Calculated properties

At the rev-vdW-DF2//r2SCAN+rVV10 level, the reaction MoO2Cl2 → MoO2Cl* + Cl* at a full inhibitor layer of hexafluoroacetylacetone (enol) (bound by Hhfac → C5HO2F6* + ½ H2; 2.6 per nm²) on bare Mo(110) slab (1.54 nm² cell) (remark: not checked against measurements; the top may be a constrained point on the way into the layer) shows a transition-state energy (relative to the separated reactants) of 1.91 eV.
According to r2SCAN+rVV10//rev-vdW-DF2, SiI4 adsorbed on Ru/Si-terminated CsCl-type RuSi(110) (remark: the same calculation in rev-vdW-DF2 missed its lab check; a pose with a barely broken bond is lower; some starts fell apart, so it may be short-lived) has an adsorption energy (negative if bound) of -1.40 eV and a formation energy (against HI(g), SiH4(g) and H2(g)) of -4.15 eV.
At the RPBE level, Cl substituting for Al at the coincidence interface of Al-terminated θ-CuAl2(001) with TiN(001) (one solute atom per 0.72 nm², matched at 1:4 surface cells, rotated by 0°, TiN strained by 0.3% and 0.3%) (remark: not checked against measurements; an idealized interface, with no sites tried inside the TiN; the solute relaxes over 1 Å off that site) shows a segregation energy from a substitutional site in bulk CuAl2 (negative if bound) (most stable site) of -0.72 eV.
At the ωB97M-V/SMD//B3LYP-D4 level, the first transition state in the aqueous cleavage of the Si-Si bond of SiH-Si across the dimer of a nine-atom cage cut from Si(100) and capped with H (a cluster model of silicon) by HF2⁻ (3 further explicit waters, etchant at 1 mol/L, associative path; at this point: Si-F forms) shows a Si-Si Wiberg bond order (bond to the leaving group) of 0.96, an intrinsic atomic orbital charge on the central Si of 0.24 e, an intrinsic atomic orbital charge on the leaving Si of 0.07 e and a Si-F Wiberg bond order (forming bond) of 0.14.
At the r2SCAN meta-GGA level, a Ga atom (with a share of the trapped electrons; neighbours O at 1.86, 1.88 and 1.88 Å; nearest metal In at 2.70 Å; 3.15 Å from the defect) at interstitial H (charge -1; as a hydroxyl; nearest metals In at 2.4 Å, In at 2.5 Å, Zn at 2.6 Å, Zn at 2.8 Å and Ga at 3.1 Å) in amorphous InGaZnO4 of low density (5.24 g/cm³) (remark: not checked against measurements; a learned potential made the glass; metals trap two of the electrons, and in HSE06 such forms are almost never as stable as charge +1; includes a lasting rearrangement of the glass; without the cell's charged background, about 0.2 eV higher per unit of positive charge; with the core hole its sign may differ) shows an initial-state Ga 1s binding-energy shift (relative to its element's mean in the defect-free film) of -0.19 eV and an initial-state Ga 1s binding-energy shift (relative to the same atom without the defect) of 0.02 eV.
According to HSE06 hybrid DFT, Re2C (space group P63/mmc) (r2SCAN structure) has a product ρλ of resistivity and mean free path (constant mean free path, along a) of 16.4 ×10⁻¹⁶ Ω m², a product ρλ of resistivity and mean free path (constant mean free path, along c) of 6.84 ×10⁻¹⁶ Ω m² and a product ρλ of resistivity and mean free path (constant mean free path, from the conductivity's mean over directions) of 11.2 ×10⁻¹⁶ Ω m².
According to r2SCAN meta-GGA, interstitial Li at the threading screw (c-type) dislocation in GaN (space group P63mc) (Burgers vector [0001], line along [0001], lowest core structure found, one defect per 10.4 Å of line) (remark: this method missed its lab check in Si) has a binding energy to the dislocation (positive if they attract, charge +1) of 1.01 eV.
At the CCSD(T)//ωB97X-D3(BJ) level, the gas-phase electron–SiOFBr collision process yielding the SiOF⁺ fragment ion, a neutral Br atom and 2 free electrons (remark: not checked against measurements) shows a thermochemical threshold energy at 0 K of 13.67 eV.
At the rev-vdW-DF2 level, CH3C adsorbed on Al/Rh-terminated RhAl(110) (1.01 nm² cell) (remark: not checked against measurements) shows a mean formation energy per adsorbate (7.9 per nm², against CH4(g) and H2(g)) of 2.55 eV, a mean formation energy per adsorbate (8.9 per nm², against CH4(g) and H2(g)) of 2.67 eV and a mean formation energy per adsorbate (9.9 per nm², against CH4(g) and H2(g)) of 2.76 eV.
At the r2SCAN-D4//ωB97X-D3(BJ) level, the gas-phase dissociative ionization e⁻ + RhCp(C2H4)2 → Rh(C2H4)2⁺ + Cp + 2 e⁻ (remark: not checked against measurements; a ground state's spin is unsure) shows a thermochemical threshold energy at 0 K of 10.24 eV.
According to r2SCAN+rVV10, an O atom (bonded to Ru, and to Si of the surface; one of 3 alike) of intact adsorbed RuO4 on clean NiSi(010) surface (indexed in Pnma with b as the shortest axis) (coverage 0.89 per nm²) (remark: the thin slab distorts; the surface is metastable, as it has a lower form; partly dissociated, with a bond stretched by over 18%; at best metastable, as a reacted form is lower) has a bond length O-Ru of 2.02 Å, a bond length O-Si (to the surface) of 1.61 Å and a height above the adsorbate-free surface's top heavy atom of 1.7 Å.
According to r2SCAN+rVV10, the reaction Hf(NO3)4 → HfN4O12* (with its ring open) at a full inhibitor layer of acetic acid (bound by AcOH → C2H3O2* + ½ H2; 7.6 per nm²) on bare Ru(0001) (1.57 nm² cell) (remark: not checked against measurements; an inhibitor lifts off the surface, over an unknown barrier; includes a rearrangement of the surface; the inhibitors move aside, over an unknown barrier) has a transition-state energy (relative to the separated reactants) of -0.33 eV.
At the ωB97X-D3(BJ) level, gaseous ZrCp(NMe2)3⁻ (doublet, anion of: (cyclopentadienyl)tris(dimethylamido)zirconium) (remark: the ion is at best metastable) shows a Hirshfeld charge on the Zr atom of 0.51 e, a Hirshfeld charge on the cyclopentadienyl ligand of -0.38 e, a Hirshfeld charge on each dimethylamido ligand of -0.38 e, a Hirshfeld spin population on the Zr atom of 0.66, a Hirshfeld spin population on the cyclopentadienyl ligand of 0.19 and a Hirshfeld spin population on each dimethylamido ligand of 0.06.
According to HSE06-D3(BJ)//r2SCAN+rVV10, tetrakis(dimethylamido)hafnium adsorbed on a full inhibitor layer of ethanethiol (bound by EtSH + OH* → C2H5S* + H2O; 3.3 per nm²), less one molecule per cell, on amorphous HfO2 film surface with an areal OH density of 6.7/nm² (1.19 nm² cell) (remark: not checked against measurements; one patch of a glass that a learned potential made) has a molecular adsorption energy (negative if bound) of -1.46 eV.
According to ωB97M-V//ωB97X-D3(BJ), gaseous HfCl4(py) (name: tetrachloro(pyridine)hafnium) has a C 2p share of the extra electron's orbital in the relaxed anion of 70 %, a N 2p share of the extra electron's orbital in the relaxed anion of 18 %, a Hf 5d share of the extra electron's orbital in the relaxed anion of 8 % and a root-mean-square radius of the extra electron's orbital in the relaxed anion of 2.2 Å.
According to GGA-PBEsol, Zr-substituted Ruddlesden-Popper Sr4Ti3O10 (1 Zr on Ti sites per 2 f.u.) (stress-free, space group C2/m, the ideal Ruddlesden-Popper cell's axes a ≤ b) (remark: the same calculation in r2SCAN+rVV10 missed its lab check) has a soft-mode frequency along a of 70 cm-1, a soft-mode frequency along b of 70 cm-1, a soft-mode frequency along c of 122 cm-1, a soft-mode share of the ionic permittivity along a of 0.30, a soft-mode share of the ionic permittivity along b of 0.42 and a soft-mode share of the ionic permittivity along c of 0.28.